Simulation summary

Al6AsN5 in P31m / DFT-LDA / mixing enthalpy with respect to P63mc AlN and P63mc AlAs: 158.2 meV atom⁻¹
Al₆As₅N in P31m, trigonal / AM05 (remark: doubtful: it includes the strain energy of another functional's geometry) / mixing enthalpy with respect to P63mc AlN and P63mc AlAs: 105.0 meV atom⁻¹